First-principles data

According to r²SCAN+rVV10, C10H15As5Cu2FeI2 in P-1 has an electron density of states mass of 8.2 m_e, an effective density of conduction states at 300 K of 5.9e+20 per cm³, a distance to the next conduction band of 0.01 eV, a hole mass of 24 m_e, a hole density of states mass of 11 m_e and an effective density of valence states at 300 K of 9.4e+20 per cm³.
According to r²SCAN+rVV10, cesium protactinium uranium sulfide (Cs2PaU2S6) in C2/m, no. 12 has an electron density of states mass of 0.79 m_e, an effective density of conduction states at 300 K of 1.8e+19 per cm³, a distance to the next conduction band of its spin of 0.18 eV, a distance to the conduction bottom of the other spin of 0.44 eV, a hole mass of 13 m_e and a hole density of states mass of 11 m_e.